Relaxed structures from a DFT study of the Al vacancy at the As core of the 30° Shockley partial in AlAs (F-43m)

They can include metastable forms and reference structures, such as a clean host or a free molecule. Learned potentials proposed many of the starting structures, and made any amorphous part.

The defect in the dipole's cell (Al287As288, charge -2, net moment 1 μB), relaxed in r2SCAN:
575
Lattice="21.4726 -19.6914 0.9582 20.3661 19.6914 -0.876 0 0 16.0645" pbc="T T T"
As 12.519 9.431 -0.371
Al 14.852 10.235 -0.252
Al 28.768 10.24 -0.321
As 17.21 6.138 -0.202
As 24.183 6.128 -0.177
Al 19.533 6.949 -0.172
Al 26.496 6.945 -0.234
As 19.514 9.408 -0.187
As 26.465 9.399 -0.24
Al 21.835 10.226 -0.186
As 14.884 12.699 -0.228
As 21.843 12.684 -0.152
Al 17.218 13.514 -0.156
Al 24.16 13.51 -0.191
As 21.938 2.853 -0.091
Al 17.26 3.679 -0.134
Al 24.25 3.672 -0.119
As 17.288 15.973 -0.067
As 24.199 15.965 -0.117
Al 19.626 16.809 -0.051
Al 15.17 0.409 0.029
Al 22.054 0.396 0.031
As 12.921 -0.455 0.103
Al 26.905 -2.863 0.227
Al 12.971 -2.909 0.278
As 29.343 -6.947 0.388
As 10.739 -3.871 0.443
As 31.695 -3.594 0.372
Al 10.73 -6.276 0.452
Al 31.672 -6.08 0.476
As 8.397 -7.017 0.578
Al 6.144 -2.879 0.647
Al 34.053 -2.818 0.825
As 6.216 -0.419 0.858
Al 3.981 0.465 0.907
As 41.301 -0.42 1.049
Al 39.001 0.409 1.122
As 34.218 -0.374 1.223
As 4.281 2.906 1.214
Al 6.671 3.725 1.237
As 6.655 6.186 1.41
Al 34.551 3.748 1.474
As 34.588 6.197 1.509
As 32.241 3.018 1.632
Al 9.003 6.949 1.56
Al 11.349 10.274 1.614
As 11.427 2.829 1.668
As 13.705 6.142 1.716
Al 29.955 7.006 1.653
As 29.938 9.449 1.668
As 9.581 -0.606 1.753
Al 13.736 3.675 1.793
Al 27.721 3.68 1.827
As 20.703 6.131 1.843
As 27.662 6.14 1.767
Al 23.02 6.947 1.831
Al 16.031 6.953 1.794
As 16.024 9.417 1.769
As 22.993 9.404 1.819
Al 18.351 10.231 1.819
Al 25.309 10.222 1.776
As 25.304 12.676 1.804
As 30.08 -0.429 1.919
As 18.446 2.859 1.894
As 25.416 2.856 1.894
Al 20.763 3.673 1.905
As 18.373 12.692 1.854
Al 20.698 13.516 1.866
As 20.759 15.975 1.949
Al 23.086 16.815 1.912
As 23.247 -0.423 2.04
Al 25.554 0.4 2.005
As 16.274 -0.415 2.091
Al 11.746 0.407 2.053
Al 18.579 0.405 2.051
As 18.773 -16.818 2.207
Al 21.096 -15.994 2.167
As 21.154 -13.53 2.25
As 21.073 -3.693 2.183
Al 16.416 -2.87 2.208
Al 23.39 -2.878 2.187
Al 16.532 -12.691 2.307
Al 23.484 -12.718 2.258
As 23.496 -10.251 2.289
As 16.532 -10.236 2.331
Al 18.847 -9.424 2.288
Al 25.824 -9.434 2.334
As 18.819 -6.965 2.269
As 25.812 -6.97 2.303
Al 14.17 -6.159 2.346
Al 21.136 -6.151 2.255
As 14.122 -3.704 2.299
As 28.097 -3.687 2.275
Al 30.422 -2.83 2.308
Al 32.217 0.665 2.3
Al 28.14 -6.146 2.372
Al 9.564 -2.979 2.391
As 30.5 -10.26 2.479
Al 11.891 -9.444 2.457
As 11.871 -6.998 2.481
As 32.844 -6.937 2.517
Al 7.246 -6.193 2.596
As 7.257 -3.748 2.638
Al 35.189 -6.154 2.728
Al 7.553 0.449 2.727
As 35.248 -3.693 2.814
Al 37.605 -2.883 2.906
As 2.885 -0.411 2.939
Al 0.585 0.418 3.015
As 37.83 -0.428 3.107
Al 35.528 0.374 3.211
As 7.822 2.857 3.294
As 35.673 2.857 3.442
Al 33.435 6.996 3.537
Al 10.187 3.591 3.616
As 10.183 6.084 3.602
As 12.515 9.423 3.646
Al 31.146 3.82 3.673
As 31.105 6.252 3.657
Al 12.507 6.942 3.7
Al 28.78 10.246 3.69
As 14.937 2.857 3.839
As 28.888 2.858 3.824
As 17.209 6.133 3.817
As 24.189 6.133 3.837
Al 19.533 6.948 3.846
Al 26.501 6.957 3.778
As 19.517 9.408 3.829
As 26.471 9.412 3.774
Al 14.848 10.236 3.765
Al 21.838 10.229 3.831
As 14.873 12.703 3.791
Al 24.172 13.517 3.828
As 21.941 2.856 3.922
Al 17.263 3.672 3.887
Al 24.249 3.675 3.894
As 21.852 12.69 3.863
Al 17.208 13.514 3.864
As 24.227 15.98 3.899
As 26.685 -0.422 4.048
Al 22.079 0.4 4.036
Al 28.991 0.38 3.964
As 17.268 15.974 3.957
Al 19.604 16.806 3.968
As 19.779 -0.42 4.053
Al 15.068 0.406 4.08
As 22.239 -16.811 4.173
Al 17.612 -15.997 4.228
Al 24.579 -15.989 4.174
As 17.598 -3.696 4.212
As 24.571 -3.697 4.218
Al 19.903 -2.876 4.182
As 12.741 -0.426 4.188
As 17.674 -13.53 4.3
As 24.635 -13.522 4.277
Al 19.993 -12.711 4.264
As 20.004 -10.247 4.294
Al 22.327 -9.432 4.293
As 15.349 -6.975 4.338
As 22.305 -6.97 4.272
Al 17.656 -6.152 4.279
Al 24.63 -6.156 4.298
Al 12.947 -2.879 4.298
Al 26.894 -2.869 4.251
Al 26.966 -12.693 4.354
As 13.069 -10.254 4.434
As 26.995 -10.226 4.366
Al 15.375 -9.428 4.35
As 29.346 -6.939 4.406
As 31.71 -3.584 4.384
Al 29.334 -9.417 4.462
Al 10.69 -6.145 4.481
Al 31.678 -6.074 4.491
As 10.641 -3.665 4.492
As 8.395 -6.997 4.593
Al 6.187 -2.883 4.689
Al 34.091 -2.848 4.828
As 6.446 -0.418 4.795
Al 4.115 0.414 4.933
Al 32.287 0.664 4.89
As 41.232 -0.421 5.079
Al 38.935 0.412 5.158
As 4.277 2.873 5.222
As 34.43 -0.44 5.257
Al 6.63 3.678 5.295
As 6.665 6.148 5.401
Al 34.574 3.753 5.475
As 34.597 6.201 5.528
Al 9.007 6.934 5.575
Al 11.346 10.269 5.63
As 11.394 2.79 5.722
As 32.285 2.996 5.652
As 13.692 6.12 5.736
Al 29.951 7.011 5.681
As 29.938 9.451 5.686
Al 13.731 3.65 5.82
Al 27.711 3.683 5.816
As 27.657 6.143 5.779
Al 16.024 6.942 5.81
Al 23.023 6.945 5.846
As 16.018 9.407 5.782
As 22.992 9.401 5.835
Al 18.347 10.224 5.834
Al 25.308 10.215 5.793
As 25.296 12.667 5.825
As 18.457 2.86 5.911
As 25.408 2.857 5.907
Al 20.772 3.674 5.921
As 20.706 6.131 5.859
As 18.37 12.685 5.866
Al 20.695 13.51 5.879
Al 23.076 16.811 5.925
As 30.277 -0.363 5.961
Al 18.611 0.405 6.042
Al 25.52 0.4 6.036
As 20.752 15.969 5.956
As 16.317 -0.422 6.059
As 23.222 -0.426 6.069
As 18.755 -16.816 6.225
Al 21.079 -15.991 6.188
As 21.069 -3.695 6.207
Al 16.43 -2.877 6.211
Al 23.385 -2.88 6.208
As 21.145 -13.527 6.268
Al 16.538 -12.689 6.324
Al 23.472 -12.706 6.282
As 23.494 -10.241 6.308
Al 18.848 -9.423 6.308
As 18.818 -6.964 6.293
As 25.818 -6.955 6.324
Al 14.181 -6.17 6.348
Al 21.135 -6.153 6.275
As 14.136 -3.715 6.283
As 28.122 -3.664 6.289
Al 30.453 -2.793 6.322
Al 11.65 0.384 6.272
As 16.533 -10.233 6.354
Al 11.895 -9.457 6.443
Al 25.823 -9.42 6.362
As 11.882 -7.014 6.436
Al 28.151 -6.13 6.39
As 30.498 -10.274 6.492
As 32.839 -6.941 6.534
Al 7.24 -6.215 6.625
Al 9.537 -3.013 6.622
As 7.231 -3.773 6.693
Al 35.183 -6.155 6.755
As 35.233 -3.693 6.856
Al 37.588 -2.877 6.934
As 2.876 -0.415 6.905
Al 7.368 0.44 6.945
Al 0.584 0.416 6.996
As 9.538 -0.611 7.249
As 37.781 -0.418 7.169
Al 35.48 0.434 7.301
As 7.78 2.858 7.332
As 35.672 2.893 7.472
As 10.171 6.085 7.623
Al 33.429 7.003 7.553
Al 10.163 3.599 7.659
Al 31.124 3.756 7.664
As 31.113 6.206 7.664
Al 12.501 6.938 7.719
As 12.511 9.419 7.662
Al 28.771 10.229 7.707
As 28.854 2.882 7.829
As 17.212 6.139 7.832
Al 26.496 6.943 7.797
As 19.512 9.407 7.846
As 26.465 9.397 7.791
Al 14.847 10.228 7.781
Al 21.833 10.223 7.848
As 14.878 12.693 7.805
Al 24.153 13.499 7.848
Al 29.025 0.432 7.914
As 14.958 2.857 7.857
As 21.939 2.853 7.943
Al 17.273 3.682 7.901
Al 24.25 3.672 7.914
As 24.183 6.128 7.856
Al 19.535 6.949 7.861
As 21.837 12.679 7.881
Al 17.213 13.51 7.878
As 24.174 15.953 7.92
As 26.722 -0.412 8.035
As 17.281 15.97 7.965
Al 19.618 16.806 7.985
As 19.748 -0.418 8.086
Al 15.222 0.411 8.078
Al 22.056 0.397 8.065
As 22.239 -16.814 8.182
Al 24.578 -15.995 8.197
As 17.582 -3.69 8.237
As 24.579 -3.691 8.234
Al 19.891 -2.873 8.202
As 12.981 -0.463 8.165
Al 17.619 -15.991 8.256
As 17.676 -13.526 8.321
As 24.636 -13.53 8.285
Al 19.994 -12.709 8.288
As 20.007 -10.246 8.313
Al 22.329 -9.431 8.315
As 22.31 -6.969 8.29
Al 24.633 -6.151 8.317
Al 17.645 -6.149 8.299
Al 13.007 -2.925 8.311
Al 26.904 -2.862 8.26
Al 26.975 -12.727 8.367
As 26.998 -10.253 8.377
Al 15.363 -9.423 8.369
As 15.334 -6.967 8.363
As 29.342 -6.951 8.422
As 31.694 -3.596 8.405
As 13.049 -10.234 8.456
Al 29.332 -9.431 8.479
Al 10.744 -6.308 8.49
Al 31.672 -6.082 8.51
As 10.774 -3.901 8.494
As 8.404 -7.028 8.606
Al 6.111 -2.905 8.721
Al 34.053 -2.819 8.859
As 6.156 -0.439 8.85
Al 3.922 0.423 8.99
As 41.294 -0.423 9.096
Al 38.996 0.408 9.161
As 4.247 2.872 9.25
As 34.219 -0.375 9.256
Al 6.615 3.659 9.361
As 6.657 6.132 9.43
Al 34.551 3.747 9.508
As 34.588 6.197 9.543
Al 9 6.923 9.607
Al 11.344 10.262 9.649
As 11.425 2.81 9.721
As 32.241 3.017 9.665
Al 29.956 7.005 9.685
As 29.938 9.447 9.701
As 9.567 -0.618 9.782
Al 13.741 3.668 9.83
As 13.698 6.134 9.751
As 27.662 6.139 9.799
Al 16.027 6.948 9.827
As 16.019 9.411 9.802
Al 25.306 10.215 9.809
As 25.299 12.665 9.837
As 18.446 2.859 9.933
As 25.416 2.856 9.927
Al 20.763 3.672 9.94
Al 27.721 3.68 9.859
As 20.701 6.129 9.877
Al 23.019 6.944 9.864
As 22.99 9.399 9.851
Al 18.347 10.226 9.852
As 18.366 12.687 9.886
Al 20.692 13.509 9.901
As 30.08 -0.43 9.951
Al 25.555 0.4 10.039
As 20.747 15.967 9.982
Al 23.072 16.807 9.962
As 16.284 -0.414 10.148
As 23.248 -0.422 10.075
Al 11.758 0.385 10.1
Al 18.587 0.405 10.094
As 18.772 -16.819 10.242
Al 21.094 -15.995 10.212
As 21.073 -3.693 10.219
Al 16.421 -2.87 10.246
Al 23.39 -2.877 10.221
As 21.152 -13.531 10.286
Al 16.532 -12.692 10.341
Al 23.482 -12.721 10.306
As 23.495 -10.254 10.326
Al 18.846 -9.424 10.323
As 18.819 -6.965 10.305
As 25.812 -6.976 10.339
Al 21.135 -6.151 10.289
As 14.127 -3.704 10.345
As 28.096 -3.689 10.308
Al 30.421 -2.832 10.341
Al 32.217 0.665 10.332
As 16.531 -10.236 10.366
Al 25.825 -9.442 10.378
Al 14.171 -6.16 10.383
Al 28.139 -6.149 10.406
Al 9.56 -3.017 10.425
As 30.495 -10.282 10.511
Al 11.892 -9.446 10.494
As 11.873 -7.001 10.528
As 32.84 -6.946 10.549
Al 7.245 -6.216 10.626
As 7.256 -3.785 10.666
Al 35.185 -6.16 10.762
As 35.245 -3.698 10.847
Al 7.435 0.339 10.828
Al 37.603 -2.886 10.941
As 2.874 -0.428 11.023
As 37.828 -0.431 11.145
Al 0.589 0.41 11.066
Al 35.527 0.372 11.246
As 7.804 2.776 11.346
As 35.672 2.855 11.476
As 10.172 6.06 11.64
Al 33.434 6.997 11.571
Al 10.161 3.558 11.678
Al 31.145 3.821 11.706
As 31.103 6.253 11.691
Al 12.494 6.928 11.739
As 12.51 9.412 11.679
Al 28.78 10.246 11.724
As 17.203 6.128 11.849
Al 26.5 6.956 11.811
As 26.471 9.409 11.807
Al 14.842 10.23 11.799
As 14.87 12.698 11.824
As 14.92 2.854 11.881
As 28.887 2.858 11.856
Al 17.25 3.667 11.923
Al 24.249 3.674 11.927
As 24.188 6.131 11.87
Al 19.528 6.943 11.879
As 19.512 9.402 11.861
Al 21.833 10.222 11.864
As 21.847 12.68 11.895
Al 17.206 13.51 11.898
Al 24.166 13.509 11.863
As 24.225 15.958 11.929
Al 28.991 0.38 11.996
As 21.94 2.855 11.956
As 17.267 15.97 11.991
Al 19.604 16.803 12.006
As 19.782 -0.421 12.093
As 26.685 -0.422 12.08
Al 15.03 0.403 12.121
Al 22.08 0.4 12.072
As 22.246 -16.817 12.21
Al 24.595 -16.011 12.248
Al 19.901 -2.876 12.218
Al 17.612 -15.998 12.264
As 17.674 -13.531 12.334
As 24.642 -13.541 12.314
Al 19.993 -12.712 12.301
As 20.003 -10.248 12.328
Al 22.326 -9.433 12.328
As 22.305 -6.971 12.305
Al 17.654 -6.151 12.314
Al 24.63 -6.157 12.331
As 17.596 -3.696 12.251
As 24.571 -3.698 12.251
Al 12.92 -2.867 12.33
Al 26.894 -2.87 12.283
As 12.695 -0.415 12.254
Al 26.984 -12.741 12.406
As 27.002 -10.261 12.396
Al 15.373 -9.425 12.385
As 15.347 -6.973 12.376
As 29.345 -6.948 12.437
As 31.708 -3.588 12.416
As 13.067 -10.253 12.472
Al 29.332 -9.429 12.496
Al 10.677 -6.123 12.519
Al 31.675 -6.079 12.523
As 10.618 -3.646 12.545
As 8.393 -7.002 12.628
Al 6.173 -2.845 12.691
Al 34.09 -2.85 12.861
As 6.578 -0.477 12.948
Al 32.286 0.664 12.922
Al 4.269 0.35 12.969
As 41.23 -0.425 13.122
Al 38.938 0.41 13.195
As 34.427 -0.442 13.29
As 4.315 2.83 13.261
As 6.68 6.082 13.444
Al 6.696 3.568 13.456
Al 34.573 3.752 13.508
As 34.596 6.201 13.561
Al 8.999 6.924 13.619
As 32.284 2.996 13.684
Al 29.949 7.015 13.716
As 29.935 9.456 13.722
Al 11.344 10.266 13.662
As 11.347 2.772 13.778
Al 27.712 3.684 13.848
As 13.683 6.11 13.77
As 27.657 6.143 13.813
Al 16.013 6.935 13.842
As 16.016 9.402 13.815
Al 25.305 10.214 13.826
As 18.45 2.858 13.943
As 25.408 2.857 13.94
Al 13.679 3.632 13.856
As 20.703 6.128 13.891
Al 23.02 6.943 13.878
As 22.99 9.398 13.867
Al 18.345 10.222 13.866
As 18.371 12.683 13.898
As 25.297 12.661 13.858
Al 20.697 13.511 13.91
As 30.277 -0.363 13.993
Al 20.766 3.672 13.954
As 20.763 15.969 13.989
Al 23.091 16.814 13.952
As 16.299 -0.421 14.09
As 23.224 -0.426 14.102
Al 18.596 0.404 14.074
Al 25.522 0.4 14.069
Al 21.086 -15.995 14.224
As 21.07 -3.695 14.24
Al 16.412 -2.876 14.244
Al 23.385 -2.88 14.24
As 18.758 -16.817 14.258
As 21.149 -13.53 14.301
Al 23.479 -12.712 14.316
As 23.497 -10.245 14.338
Al 18.847 -9.422 14.341
As 18.817 -6.964 14.325
Al 21.134 -6.153 14.307
As 14.116 -3.706 14.317
As 28.122 -3.666 14.32
Al 11.431 0.323 14.331
Al 16.537 -12.688 14.357
As 16.533 -10.233 14.386
Al 25.828 -9.429 14.386
As 25.82 -6.962 14.352
Al 14.171 -6.159 14.381
Al 28.151 -6.133 14.419
Al 30.452 -2.794 14.353
As 30.497 -10.28 14.523
Al 11.89 -9.446 14.477
As 11.873 -7.003 14.47
As 32.838 -6.942 14.565
Al 7.237 -6.2 14.657
As 7.234 -3.777 14.693
Al 9.505 -2.854 14.671
Al 35.182 -6.156 14.787
As 35.233 -3.694 14.889
As 2.914 -0.414 14.919
Al 37.589 -2.878 14.967
Al 0.62 0.414 15.019
As 37.778 -0.419 15.203
As 9.187 -0.469 15.278
Al 35.478 0.433 15.334
As 7.803 2.691 15.461
As 35.672 2.892 15.503
Al 33.428 7.005 15.584
Al 10.057 3.618 15.69
Al 31.124 3.757 15.696
As 10.186 6.108 15.658
As 31.113 6.207 15.696
Al 12.503 6.952 15.751
Al 29.026 0.433 15.946
As 14.944 2.858 15.883
As 28.854 2.882 15.862
As 19.745 -0.418 16.113
As 26.723 -0.412 16.067
As 22.253 -16.815 16.212
Al 24.603 -16.01 16.214
Al 19.887 -2.874 16.232
Al 17.619 -15.991 16.286
As 24.647 -13.537 16.312
Al 19.996 -12.709 16.316
As 20.008 -10.246 16.343
Al 22.33 -9.431 16.343
As 22.311 -6.968 16.32
Al 24.635 -6.152 16.344
Al 17.643 -6.147 16.33
As 17.577 -3.69 16.264
As 24.581 -3.692 16.264
As 17.677 -13.526 16.352
Al 26.989 -12.729 16.383
As 27 -10.252 16.402
Al 15.362 -9.421 16.4
As 15.331 -6.965 16.391
As 13.047 -10.232 16.485
Al 29.333 -9.427 16.506
